Calculated properties

| formula | space group | system | functional | remark | result |
|---|---|---|---|---|---|
| rhombohedral LaAlO3 | R-3c | Hf on Al's site next to a vacancy of La, charge -2, atom: O with 1 Al at 1.81 Å, 1 Hf at 1.97 Å and 3 La at 2.71 to 2.78 Å, 2.0 Å from the defect | HSE06 ΔSCF on r²SCAN geometries | such values missed their lab check | O 1s core-level binding energy shift from the defect-free crystal -0.15 eV |
| HfO2 on Si(001) with an interfacial SiO2 layer | - | O atom (bonded to 1 Si at 1.66 Å and 2 Hf at 2.11 to 2.28 Å; 4.7 Å from the defect's centre; 0.4 Å into the amorphous SiO2 from the SiO2/HfO2 interface nearest the channel's upper face) at an O vacancy (charge 0; 0.5 Å into the amorphous SiO2 from the SiO2/HfO2 interface nearest the channel's upper face) in a stack | PBEsol ΔSCF on HSE06 geometries | atoms' shifts narrowly missed their lab check; one small model of the interface; a final state kept from drawing electrons into an empty level; without the defect, a final state kept from drawing electrons into an empty level | O 1s binding energy shift with respect to the same atom without the defect 1.13 eV; initial-state contribution to the O 1s core-level shift relative to the same atom without the defect 1.23 eV; final-state relaxation contribution to the O 1s BE shift vs. the same atom with no defect -0.10 eV |
| bare θ-TaN(0001), ending in Ta | - | O atom (bonded to 3 Ta of the surface; one of 4 alike) of reacted RuO4 (split into Ru (on Ta) and 4 × O (on Ta)), coverage 1.12 per nm² | RPBE ΔSCF on r²SCAN+rVV10 geometries | not checked against measurements; the surface is metastable, as it has a lower form; other products may be lower | O 1s binding energy shift relative to O bonded to Ru in gas-phase RuO4 (work function of the adsorbate-free surface added) -3.69 eV |
| orthorhombic Hf0.5Zr0.5O2(100) on amorphous SiO2 | - | O atom (bonded to 3 Si at 1.80 to 1.86 Å; 4.7 Å from the defect's centre; 4.7 Å into the amorphous SiO2 from the other interface) at an O vacancy (charge +2; 4.6 Å into the amorphous SiO2 from the interface) in a stack | PBEsol ΔSCF on HSE06 geometries | atoms' shifts narrowly missed their lab check; one small model of the interface; the alloy is an ordered stand-in; atoms move off their sites; not converged with the cell's size | O 1s binding energy shift with respect to the same atom without the defect 2.54 eV; initial-state contribution to the O 1s core-level shift relative to the same atom without the defect 3.00 eV |
| (101) face of alpha-cristobalite SiO2 carrying 4.9 hydroxyls per square nanometre as single silanols | - | O atom (in C4H12NO3Si; bonded to H and O; donating an H bond to O) of the adsorbed product of the step O-SiH2(NEt2)* + O3 → O-SiH2(NEtCHMe-OOOH)* (earlier: SiH2(NEt2)2 binds at O-H and loses NEt2 as HNEt2), coverage 0.61 per nm² | HSE06 ΔSCF on r²SCAN+rVV10 geometries | not checked against measurements; the product may have lower forms; less sure, as electrons probably drifted into a level that the hole pulls down | chemical shift ΔE_b of the oxygen 1s binding energy relative to oxygen bonded to oxygen in O3 vapour -2.14 eV |
| Si4O5N2 layer on the (001) surface of silicon | - | O atom (bonded to 2 Si at 1.63 to 1.65 Å with an angle of 168°; 5.4 Å from the defect's centre; 0.5 Å into the amorphous Si4O5N2 from the interface) at an N vacancy (charge -1; 1.6 Å into the amorphous Si4O5N2 from the interface) in a stack | HSE06 ΔSCF | atoms' shifts narrowly missed their lab check; one small model of the interface | O 1s binding energy shift with respect to the same atom without the defect -0.28 eV |
| amorphous SiO2 capped with amorphous ZrO2 | - | O atom (bonded to 3 Zr at 2.00 to 2.24 Å; 3.5 Å from the defect's centre; 4.4 Å into the amorphous ZrO2 from the interface) at interstitial H (charge -1; 3.1 Å into the amorphous ZrO2 from the interface) in a stack | HSE06 ΔSCF | atoms' shifts narrowly missed their lab check; one small model of the interface | O 1s binding energy shift with respect to the same atom without the defect -0.12 eV |
| gaseous dichlorodioxomolybdenum (MoO2Cl2) | - | O atom (bonded to Mo; one of 2 alike), isolated molecule | all-electron r²SCAN ΔSCF on r²SCAN+rVV10 geometries | its lab check passed, but lacked some of these elements | O 1s XPS peak shift in binding energy, referenced to O with 2 bonded H neighbours in H2O vapour -1.49 eV |